{"compound": "CuAgLa2", "space_group": "Pmn21", "system": "Pt_Ag, 1 in every 8 substituted", "method": "r2SCAN", "DOS within ~0.4 eV of EF [states/eV per atom]": 0.849}
{"compound": "Hf3Ge2", "space_group": "P4/mbm", "system": "In substituting for Ge, 1 in 12", "method": "r2SCAN", "DOS within ~0.4 eV of EF [states/eV per atom]": 0.626}
{"compound": "Fe4ScSi2", "space_group": "P42/mnm", "system": "(001) facet, film thickness 5.6 Å", "method": "PET-OMat-S (machine-learned potential)", "surface formation energy [J m-2]": 2.37}
{"compound": "MgMoIr2", "space_group": "P4/mmm", "method": "mBEEF", "DOS within ~0.4 eV of EF [states/eV per atom]": 0.553}
{"compound": "Y2TeS", "space_group": "P63/mmc", "system": "N substituting for S, 1 in 8", "method": "PET-MAD-S 1.6 (machine-learned potential)", "substitution energy E_sub [eV]": 1.22}
{"compound": "NbTaN", "space_group": "P21/m", "method": "PBEsol", "DOS within ~0.2 eV of EF [states/eV per atom]": 0.380}
{"compound": "SnCa3", "space_group": "P63/mmc", "system": "(0001) facet, film thickness 11.1 Å", "method": "r²SCAN+D3(BJ)", "surface formation energy [J m-2]": 0.85}
{"compound": "Ga4Ti8CN3", "space_group": "P-3m1", "method": "r2SCAN", "a [Å]": 3.022, "c-axis length [Å]": 26.53}
{"compound": "MnCuYTe3", "space_group": "Cmcm", "method": "rVV10", "DOS within ~0.4 eV of EF [states/eV per atom]": 0.314, "spin polarisation near the Fermi level [%]": -4.68, "modulus of rigidity (Hill average) [GPa]": 11.36, "E_Hill [GPa]": 29.76, "highest spin moment of any atom [Bohr magnetons]": 4.098, "νH": 0.310}
{"compound": "Al4Co6Rh3Ag3", "space_group": "Cm", "method": "PBEsol", "computed band gap Eg [eV]": 0.00}
{"compound": "Cu3Pt", "space_group": "Pm-3m", "system": "(111) facet, film thickness 8.5 Å", "method": "PET-MAD-S 1.6 (machine-learned potential)", "surface formation energy [J m-2]": 1.70}
{"compound": "PtZrSSe3", "space_group": "Cm", "method": "rVV10", "lowest zone-center optical phonon frequency (negative if imaginary) [cm^-1]": 75.30}
{"compound": "NiPdCo2Te6", "space_group": "R3", "method": "PBEsol", "DOS within ~0.4 eV of EF [states/eV per atom]": 0.691}
{"compound": "IrBaO3", "space_group": "C2/c", "system": "As_O (site 5 of 5), 1 in every 18 substituted", "method": "HSEsol", "DOS within ~0.4 eV of EF [states/eV per atom]": 0.379}
{"compound": "Zr3CoSi3", "space_group": "C2/m", "method": "OFR2", "DOS within ~0.4 eV of EF [states/eV per atom]": 0.546}
{"compound": "ordered Sc2Se0.5Te2.5", "space_group": "C2/m", "system": "Sb_Se, 1 in every 4 substituted", "method": "r2SCAN", "DOS within ~0.4 eV of EF [states/eV per atom]": 0.216}